Calculated properties

Compound	Space group	System	Method	Remark	Result
monoclinic HfO2	-	defect pair of a calcium substitutional on hafnium and a nitrogen substitutional on oxygen, charge +1, spin 1, on the O site with 3 Hf at a mean 2.08 Å, about C1 symmetry, nucleus: Ca with 6 O at 2.14 to 2.43 Å and 1 N at 2.37 Å, part of the defect, 2.37 Å from the atom with the most spin	r2SCAN on HSE06 geometries	the isotropic part lacks core polarization	isotropic ⁴³Ca hyperfine coupling a -0.03 MHz; axial ⁴³Ca hyperfine coupling b (A∥ = a + 2b) -0.91 MHz
bixbyite In2O3	Ia-3	Ba on In's site, S6-symmetric In site, charge -1, no free-carrier scattering	PBEsol (partly with r2SCAN force constants) + T-matrix and Boltzmann transport	the same calculation in r2SCAN missed its lab check on dopants that give free carriers; the defect's scattering is probably a little low; rough, as an atom is too loosely held to be harmonic	threshold defect concentration (lowering the lattice thermal conductivity at 300 K by 10%) 1.4e+19 cm⁻³; threshold defect concentration (lowering the lattice thermal conductivity at 300 K by 50%) 4.3e+20 cm⁻³
Ga on As's site near the interface of Al2O3 on cation-terminated In0.5Ga0.5As(001)	-	4.7 Å into the In0.5Ga0.5As from interface 2, the lower cation-terminated (001) face of In0.5Ga0.5As against Al2O3, at a site bonded to 2 Ga + 2 In	DFT-HSE06	one site in one model; one charge is only metastable; not converged with the cell's size; this method missed its lab check	transition level above valence band of amorphous Al2O3 (+1/0) 1.88 eV; transition level below conduction band of amorphous Al2O3 (+1/0) 3.55 eV
sapphire (Al2O3)	-	native aluminum interstitial, total magnetization (μB): 1 for q = +2, 0 for q = +1	DFT-HSE06	one charge is never the lowest (negative U); from an extrapolated curve; such barriers missed their lab check, and real ones can be far lower	classical capture barrier from the configuration-coordinate curves (electron capture at charge +2) 0.01 eV
gallium zinc oxide (amorphous, 1 Ga per 5 Zn)	-	O atom (neighbours Zn at 1.87 Å (which has 2 O), Zn at 1.89 Å (4 O), Zn at 1.89 Å (4 O); 5.05 Å from the defect) at an O vacancy holding one H (charge 0; as H on metal; the missing O was bonded to 2 Ga and 1 Zn; nearest metals Ga at 1.7 Å, Zn at 2.0 Å, Ga at 2.9 Å, Zn at 3.0 Å and Zn at 3.3 Å)	HSE06 on r2SCAN geometries	not checked against measurements; a learned potential made the glass; it may ionize in a larger cell; this form is never the stable one in HSE06	isotropic ¹⁷O hyperfine coupling -58.5 MHz; principal ¹⁷O hyperfine value (smallest in size) -52.5 MHz; principal ¹⁷O hyperfine value (middle in size) -52.9 MHz; principal ¹⁷O hyperfine value (largest in size) -70.2 MHz
amorphous phase of Ta3N5	-	reaction Ta-N + NH3 → Ta-NH2 + H-N of one molecule with one Ta-N bond, mean from a sample of 3 typical bonds	PBE0-D3(BJ) on r2SCAN+rVV10 geometries	the same calculation in r2SCAN+rVV10 missed its lab check on reaction energies; a learned potential made the glass; the search is unsure in glasses with a metal; at some sites the attacked bond doesn't fully break; at some sites the search may have missed a lower form	reaction energy (from the free gas and the empty glass, negative if favourable) 1.18 eV
cubic BN	-	nitrogen-on-boron antisite, net magnetization 1 μB (q = -1), 0 μB (q = -2), metastable geometry for q = -2	DFT-r2SCAN	such energies were too low in their lab check	vertical photoionization energy (electron release from charge -2) 0.94 eV; vertical emission energy if radiative (hole capture at charge -2) 4.06 eV
SiO2 on InGaZnO4 (both amorphous)	-	O atom (bonded to 1 O at 1.44 Å and 2 Ga at 1.93 to 2.11 Å; 4.2 Å from the defect's centre; 5.7 Å into the amorphous InGaZnO4 from the other interface) at interstitial O (charge 0; 6.2 Å into the amorphous InGaZnO4 from the interface) in a stack	DFT-HSE06	one small model of the interface; includes a wider rearrangement of the stack; atoms move off their sites	intrinsic-atomic-orbital (IAO) charge of O (ground state) -0.42 e
WF6 adsorbed on diamond(111), with one H on each top C atom	-	coverage 1.14 per nm², intact	r2SCAN+rVV10	not checked against measurements; the gap nearly closes, so it's sensitive to the cell and method	adsorption energy (negative if bound) -0.45 eV
bare WC(0001), ending in W	-	ordered monolayer of the carboxylic acid C13H26O2 (R-COOH → RCOO* + ½ H2, R = dodecyl), molecules packed at 5.47 per nm², 2 to a cell	rev-vdW-DF2	not checked against measurements	work function of the uncoated surface 5.15 eV
HfO2 on InGaZnO4 (both amorphous)	-	O atom (bonded to 1 H at 0.97 Å and 3 Hf at 2.21 to 2.41 Å; bonded to the added H; 2.9 Å into the amorphous HfO2 from the interface) at interstitial H (charge +1; 3.3 Å into the amorphous HfO2 from the interface) in a stack	r2SCAN ΔSCF on HSE06 geometries	atoms' shifts narrowly missed their lab check; one small model of the interface	core-level O 1s binding-energy shift (relative to the same atom without the defect) 2.20 eV
neutral Si–N hydrolysis of SiF3-NHSiH3 (Si3N4 cluster model) in water	-	1 extra explicit H2O, pure water, associative mechanism	ωB97M-V/SMD//B3LYP-D4	this method missed its lab check	electronic energy of the reactant complex relative to the separated reactants -17.6 kJ/mol; electronic energy of the first transition state relative to the separated reactants (Si-O forms) -17.5 kJ/mol; electronic energy of the first intermediate relative to the separated reactants (adduct) -38.2 kJ/mol; electronic energy of the second transition state relative to the separated reactants (2 H transfers) -2.8 kJ/mol; electronic energy of the second intermediate relative to the separated reactants (adduct) -73.9 kJ/mol; electronic energy of the product complex relative to the separated reactants -102.2 kJ/mol
reaction Cu(P(CH3)3)(Cp)* + H* → Cu(P(CH3)3)* + CpH* on Cu(111)	-	-	RPBE//rev-vdW-DF2	only an estimate, as no saddle converged	activation barrier from the separately adsorbed reactants 0.68 eV
SiH3SiH2 bound to the Si-terminated (210) face of HfSi (unit cell with b < c < a)	-	-	rev-vdW-DF2	an adsorbate has partly split	work function change on adsorption (one adsorbate per 1.07 nm²) 0.16 eV
CH3CH2I(ads) → CH2CH2I(ads) + H(ads) on Ru(0001) at a CH2CHCH2 precoverage of 2.9 nm⁻²	-	slab cell with a surface area of 1.02 nm²	r2SCAN+rVV10//rev-vdW-DF2	the same calculation in rev-vdW-DF2 missed its lab check on clean surfaces' barriers; an adsorbed state may be short-lived	reverse activation barrier from the separately adsorbed products 0.75 eV
C diffusion along the coincidence interface of Ru(0001) with Ta-terminated WC-type TaN(0001)	-	near-coincidence 16:13 cell, rotated through 13.9°, TaN layer under 2.2% and 2.2% in-plane strain	DFT-PBEsol	the same calculation in r2SCAN missed its lab check; an idealized interface	energy of the interstitial C above the most stable state of C there 0.00 eV
aqueous Si-N bond scission in Si(OSiH3)2(NH2)-NHSiH3, a silicon oxynitride cluster, by HF in the presence of H3PO4	-	associative mechanism, 3 additional explicit waters, preformed etchant complex at 1 mol/L	ωB97M-V/C-PCM//B3LYP-D4	this method missed its lab check	Gibbs energy of the third intermediate relative to the separated reactants (adduct, 25 °C) -64.3 kJ/mol; Gibbs energy of the fourth transition state relative to the separated reactants (Si-O breaks, 25 °C) -10.2 kJ/mol; Gibbs energy of the fourth intermediate relative to the separated reactants (adduct, 25 °C) -20.7 kJ/mol; Gibbs energy of the fifth transition state relative to the separated reactants (Si-O forms, 25 °C) 10.6 kJ/mol; Gibbs energy of the fifth intermediate relative to the separated reactants (adduct, 25 °C) -33.0 kJ/mol; Gibbs energy of the sixth intermediate relative to the separated reactants (adduct, 25 °C) -51.9 kJ/mol
Si dangling bond (backed by three Si) with added S near the interface of SiO2 on Si0.75Ge0.25(001) strained to Si	-	distance from interface 2 into the Si0.75Ge0.25: 0.8 Å	DFT-HSE06	one site in one model; the site was built around H, so may be tight; a lower structure may be missing; the passivant also bonds to other atoms; the defect moves or rebonds away from this site; not checked against measurements	binding energy (positive if bound) relative to a free S atom (charge +1 before and after) 4.31 eV; binding energy (positive if bound) relative to a free S atom (Fermi level at the VBM of Si0.75Ge0.25) 4.00 eV
reaction Ti(CH3)2Cp2(g) + 17 AlH(CH3)2(g) → Al3Ti(s) + 2 AlCp(g) + 12 Al(CH3)3(g) + 17/2 H2(g)	-	-	rev-vdW-DF2	this method missed its lab check, putting depositions too far uphill	electronic reaction energy -5.95 eV; reaction free energy with each gas at 1 bar (200 °C) -7.04 eV; reaction free energy with each gas at 1 bar (300 °C) -7.32 eV; reaction free energy with each gas at 1 bar (400 °C) -7.59 eV
cubic SiC (3C, F-43m) with 3.12% of the carbon atoms replaced by vanadium (1.5×10²¹ cm⁻³)	-	non-SOC calculation, ordered array of charge-neutral dopants, undoped r2SCAN cell parameters, dopant point group 3m	HSE06 on r2SCAN geometries	not checked against measurements	magnetic moment per dopant 3 μB; magnetic moment on V 1.77 μB; magnetic moment on V's neighbors 0.04 μB
conversion of adsorbed MoBr4 and adsorbed SiH3 into adsorbed MoBr3 and adsorbed SiH3Br on Si-terminated Mo5Si3(110)	-	-	harmonic transition-state theory on optB88-vdW//rev-vdW-DF2	the same calculation in rev-vdW-DF2 missed its lab check on barriers; close to its periodic image, so may depend on the cell's size	log10 of the forward rate constant in s⁻¹ (200 °C, per site at unit coverages) -0.5; log10 of the forward rate constant in s⁻¹ (300 °C, per site at unit coverages) 1.8; log10 of the forward rate constant in s⁻¹ (400 °C, per site at unit coverages) 3.4; log10 of the backward rate constant in s⁻¹ (300 °C, per site at unit coverages) -6.7
CNH2 adsorbed on η2-CuAl(001) terminated by Al and Cu (axes b < c < a)	-	-	rev-vdW-DF2	this method missed its lab check	formation energy (against CH4(g), NH3(g) and H2(g)) 2.01 eV
amorphous phase of In-Ga-Zn-O with 4:1:1 cation stoichiometry	-	O atom (neighbours Ga at 1.87 Å (which has 4 O), Ga at 1.98 Å (4 O), Zn at 2.05 Å (3 O), In at 2.18 Å (5 O); 2.54 Å from the defect) at an O vacancy (charge 0; the missing O was bonded to 2 In, 1 Ga and 1 Zn; nearest metals Zn at 1.7 Å, Ga at 1.7 Å, In at 2.4 Å, In at 2.4 Å and Ga at 3.3 Å)	DFT-r2SCAN	such values missed their lab check; a learned potential made the glass	quadrupole coupling C_Q of ¹⁷O 2.14 MHz; field-gradient asymmetry η 0.55
indium zinc oxide (amorphous, 1 In per 1 Zn)	-	In atom (bonded to 6 O; 3.71 Å from the defect) at an O vacancy (charge +2; the missing O was bonded to 2 In and 2 Zn; nearest metals Zn at 2.1 Å, In at 2.3 Å, Zn at 2.5 Å, In at 3.0 Å and In at 3.6 Å)	DFT-r2SCAN	not checked against measurements; a learned potential made the glass; includes a lasting rearrangement of the glass; without the cell's charged background, about 0.2 eV higher per unit of positive charge; with the core hole its sign may differ	initial-state In 1s binding-energy shift (relative to its element's mean in the defect-free film) 0.34 eV; initial-state In 1s binding-energy shift (relative to the same atom without the defect) 0.11 eV
surface reaction Al(N(CH3)2)Cl(ads) → AlCl(ads) + N(CH3)2(ads) on RuAl(110) with Al/Ru termination	-	-	harmonic transition-state theory on RPBE//rev-vdW-DF2	-	log10 of the forward rate constant in s⁻¹ (200 °C) 5.6; log10 of the forward rate constant in s⁻¹ (300 °C) 6.7; log10 of the forward rate constant in s⁻¹ (400 °C) 7.6; log10 of the backward rate constant in s⁻¹ (300 °C, per site at unit coverages) 9.9
wurtzite AlN	-	defect pair of a germanium substitutional on aluminum and an oxygen substitutional on nitrogen, charge -2, atom: Al with 1 O at 1.78 Å and 3 N at 1.88 Å, 1.8 Å from the defect	DFT-r2SCAN	-	Bader charge of Al (ground state) 2.43 e; change in the Bader charge of Al (from the perfect crystal) 0.02 e
NbSi2	P6222	vacancy-assisted platinum migration, replacing niobium, with a niobium-site vacancy as its partner	RPBE on r2SCAN geometries	the same calculation in r2SCAN missed its lab check; an upper bound	activation energy of diffusion at a fixed vacancy concentration 4.29 eV
zinc-blende AlP	F-43m	scandium substitutional on aluminum	DFT-HSE06	-	only stable charge 0.00 e
Zn(C2H5)_ads + PtF6_ads → Zn(C2H5)F_ads + PtF5_ads over Pt(111)	-	-	harmonic transition-state theory on optB88-vdW//rev-vdW-DF2	the same calculation in rev-vdW-DF2 missed its lab check on barriers; the path may rise further; a lower minimum lies just before the saddle; only an estimate, as no saddle converged; further bonds break past the saddle	log10 of the forward rate constant in s⁻¹ (200 °C, per site at unit coverages) 13.0; log10 of the forward rate constant in s⁻¹ (300 °C, per site at unit coverages) 13.1; log10 of the forward rate constant in s⁻¹ (400 °C, per site at unit coverages) 13.1
InAlP2	P-4m2	gallium substitutional on aluminum, using elemental reference phases for the atomic chemical potentials	r2SCAN with HSE06 band edges	not checked against measurements	formation energy with Fermi level in mid gap 0.50 eV; most stable charge with Fermi level in mid gap 0.00 e
Ga2O3 (amorphous)	-	O atom (neighbours Ga at 1.78 Å (which has 4 O), Ga at 1.83 Å (5 O)), defect-free, melt-quenched sample 7	LAK ΔSCF on r2SCAN geometries	not checked against measurements; a learned potential made the glass	core-level O 1s binding-energy shift (relative to its element's mean in the defect-free film) -0.36 eV
NbAl3	I4/mmm	D0₂₂, strain along the (001) normal only, in-plane cell frozen	DFT-r2SCAN	-	strain energy (at 1.2% tensile strain) 2.0 meV/atom; strain energy (at 3% tensile strain) 12.3 meV/atom; strain energy (at 6% tensile strain) 46.6 meV/atom; strain energy (at 9% tensile strain) 99.1 meV/atom; strain energy (at 12% tensile strain) 166.3 meV/atom; strain energy (at 15% tensile strain) 244.8 meV/atom